[r²SCAN with a full core hole] amorphous indium-zinc oxide (2:1 In:Zn), O atom (neighbours Zn at 2.13 Å (which has 4 O), In at 2.16 Å (6 O), In at 2.16 Å (5 O), In at 2.24 Å (6 O); 1.73 Å from the defect) at an O vacancy (charge +2; the missing O was bonded to 3 In and 1 Zn; nearest metals Zn at 2.0 Å, In at 2.4 Å, In at 2.5 Å, In at 2.6 Å and In at 3.3 Å), smeared by 1 eV, energy axis anchored to the peak position measured for ZnO (remark: such values missed their lab check; a learned potential made the glass): O K-edge onset energy (σ = 0.25 Mb) = 531.43 eV, centroid energy of the O K-edge absorption spectrum between 528 and 548 eV = 538.19 eV, O K-edge XAS peak position (1st of 3 peaks) = 533.7 eV, E_peak (O K-edge XAS, 2nd of 3 peaks) = 539.6 eV, O K-edge absorption peak energy (3rd of 3 peaks) = 542.8 eV
[DD-PBE0 on HSE06 geometries] beta-silicon nitride, Se_{N}, -2 charge state, spin-1/2, at the N site with 3 Si neighbors at an average distance of 1.74 Å, near-C1 symmetry (remark: this charge is never the stable one): net unpaired spin on all nitrogen atoms combined = 0.24 electrons, net unpaired spin on all selenium atoms combined = 0.14 electrons, net unpaired spin on all silicon atoms combined = 0.62 electrons
[HSE] monoclinic HfO2 in P21/c, Si on Hf's site next to Si on Hf's site, charge -1, spin 1/2, about C1 symmetry, nucleus: O with 1 Si at 1.68 Å and 2 Hf at 2.10 to 2.18 Å, 1.68 Å from the atom with the most spin (remark: this charge is never the stable one): oxygen-17 hyperfine interaction tensor eigenvalue closest to zero = -39.7 MHz, ¹⁷O HFC principal value A_ii (second largest in magnitude) = -40.7 MHz, largest-magnitude principal value of the ¹⁷O hyperfine tensor = -69.1 MHz, core spin-polarisation contribution to A_iso(¹⁷O) = 6.90 MHz
[HSE06 on r²SCAN geometries] amorphous gallium-zinc oxide (1:2 Ga:Zn), Zn atom (neighbours O at 1.87, 1.98, 1.99 and 2.22 Å; nearest metal Zn at 2.72 Å; 3.55 Å from the defect) at interstitial H (charge +1; as a hydroxyl; nearest metals Zn at 2.4 Å, Zn at 2.5 Å, Zn at 2.6 Å, Zn at 3.2 Å and Zn at 3.2 Å) (remark: such values missed their lab check; a learned potential made the glass): ⁶⁷Zn C_Q = 28.4 MHz, electric field gradient asymmetry parameter = 0.70
[rev-vdW-DF2//r²SCAN+rVV10] hydroxylated bixbyite In2O3(111) (3.4 bridging OH nm⁻²), reaction OH* + tBuOH → OtBu* + H2O (surface group's replacement), surface cell area 1.78 nm² (remark: not checked against measurements; the product isn't quite the equation's): E(separated products) − E(separated reactants) = -0.28 eV, energy change from separated reactants to products still adsorbed on the surface = -0.79 eV, desorption energy of the gaseous product = 0.51 eV
[r²SCAN+rVV10] H-passivated 4H-SiC(000-1), one H on each outermost C, after 24.4 O per nm² have been taken up, surface unit cell of 0.98 nm² (remark: a rebuilt layer, which a real surface needn't reach; on the hexagonally stacked one of this polytype's two terraces): mean Bader charge on the unmodified surface, lifted Si bonded to 2 added O = 2.91 e, average Bader charge after modification on lifted surface Si bonded to 2 added O = 3.20 e, mean d(Si–C) of intact back bonds before modification (lifted surface Si bearing 2 added O) = 1.873 angstrom, ⟨d(Si–C)⟩ after modification (unbroken back bonds, lifted surface Si bound to 2 added O) = 1.834 angstrom
[r²SCAN ΔSCF on HSE06 geometries] bilayer of a-SiO2 on top of a-InGaZnO4, O atom (bonded to 1 H at 0.96 Å, 1 Zn at 2.11 Å and 2 In at 2.16 to 2.25 Å; bonded to the added H; 2.1 Å into the amorphous InGaZnO4 from the interface) at a Ga vacancy with added 3 H (charge 0; 3.0 Å into the amorphous InGaZnO4 from the interface) in a stack (remark: atoms' shifts narrowly missed their lab check; one small model of the interface; includes a wider rearrangement of the stack; an unsure alignment; atoms move off their sites): ΔE_B(O 1s) referenced to the average line position inside the a-InGaZnO4 layer without the defect = 1.75 eV
[rev-vdW-DF2] reaction Pt(CH2CHCH2)2* → Pt(CH2CHCH2)(CH2CHCH)* + H* on Si-terminated PtSi(011) (axes b < a < c) precovered with 3.8 CH2CHCH2 per nm², 1.58 nm² surface supercell (remark: the layer rearranges into a higher form than its reference, and a lower one may exist): stretched C-H bond length in the TS geometry (bond breaking) = 1.59 angstrom, imaginary frequency of the transition state (magnitude, rigid slab) = 1326 cm⁻¹, transition-state net Bader charge of the adsorbate = -1.58 e, ZPE correction to the forward barrier = -0.19 eV
[HSE] V_Si near the interface of SiO2 on the 4H polytype of SiC, (1-100) face, interface 1, site 1.0 Å inside 4H-SiC, with 3 C and 1 O nearest neighbours bonded (remark: one site in one model; one charge is only metastable; the defect moves or rebonds away from this site; includes a wider rearrangement of the stack; its rebonding leaves an atom further out short of a bond; not converged with the cell's size; this method missed its lab check; includes rebonding): vertical -2 → -1 trap level referenced to the VBM of 4H-SiC = 2.83 eV, Franck-Condon shift in the final state of the -2 → -1 charge transition = 0.91 eV, mass-weighted displacement ΔQ between charge states -1 and -2 = 8.4 amu^½ Å
[ωB97M-V//ωB97X-D3(BJ)] gas-phase reaction MoCl5 + Si(NH2)(OSiH3)3 → Mo(NH2)Cl4 + SiCl(OSiH3)3, second reactant: a molecular model of an amino group on oxide; surface modeled: silicon oxynitride (remark: not checked against measurements): ΔG_r at 1 bar and 300 °C = -49.6 kJ/mol, ΔG_r at 1 bar and 400 °C = -47.9 kJ/mol
[r²SCAN with HSE06 band edges] CuAu-ordered AlGaAs2, Fe_{Al}, alloy with ordered site occupancies (remark: this method missed its lab check): most positive stable charge = 0.00 e, lowest stable charge state q = -1 e
[r²SCAN+rVV10] one Ar atom on free-standing graphene with a divacancy, saddle-point configuration for penetration (remark: bonds of the sheet break open; the top is a crossing of two spin states, not a saddle; the spin crossing may be too high): d_⊥ from the sheet midplane = 0.18 angstrom, distance to the centre of the defect measured parallel to the sheet = 0.05 angstrom, net Bader charge of argon = 0.24 e, shortest distance between the guest Ar and the C atoms of the sheet = 2.01 angstrom, guest-induced pore widening (mean lateral shift of the nearest atoms away from the guest) = 0.27 angstrom, largest shift in position of a sheet atom = 0.99 angstrom
[r²SCAN+rVV10//rev-vdW-DF2] the reaction SiBr3Cl* → SiBr3* + Cl* on Si-terminated ZrSi2(021) (axes c < a < b) (remark: not checked against measurements): reaction energy with each species adsorbed separately = -1.85 eV
[r²SCAN+rVV10] non-crystalline SiO2 bearing 4.1 fluorine atoms per nm², etch step (*O)SiF3 + H2O(g) → *OH + SiF3(OH)(g) (H2O breaking the last Si-O back bond; once the site has reacted with 2 HF), initial coordination shell of the reacting Si: 3 F at 1.56, 1.57 and 1.57 Å plus 1 O at 1.60 Å, scissile bond 1.60 Å, supercell area 1.45 nm² (remark: one patch of a glass that a learned potential made; one site of one small amorphous model; the surface is metastable, as it has a lower form; charges from the smooth valence density): Bader charge Q_B (reacting Si, TS) = 3.28 e, Bader charge Q_B (reacting H, TS) = 0.66 e
[rev-vdW-DF2] NO adsorbed on the Mo(110) surface precovered with 3.6 × 10^14 PF3/cm², 1.12 nm² surface supercell (remark: this method missed its lab check on clean surfaces): energy of adsorption (negative = exothermic) = -3.79 eV, change in adsorbate binding energy from the clean surface (positive = weakened, negative = strengthened) = 0.04 eV
[HSE] cubic BAs in F-43m, Si on B's site next to a vacancy of B, in its lowest form at each charge (remark: not checked against measurements): variation in defect formation energy with Fermi level at the top of the valence band, charge state -1, isotropic volume change of -1.5% = 144 meV, variation in defect formation energy with Fermi level at the top of the valence band, charge state -1, isotropic volume change of +1.5% = -149 meV, formation energy shift for q = -1 at E_F = E_V under -2% in-plane biaxial strain on (001), energetically preferred orientation = 55 meV, formation energy shift for q = -1 at E_F = E_V under +2% in-plane biaxial strain on (001), energetically preferred orientation = -620 meV, strain-induced shift in formation energy for the lowest-energy defect orientation, uniaxial stress along [110], -1% strain, q = -1, E_F = E_VBM = -84 meV, strain-induced shift in formation energy for the lowest-energy defect orientation, uniaxial stress along [110], +1% strain, q = -1, E_F = E_VBM = -166 meV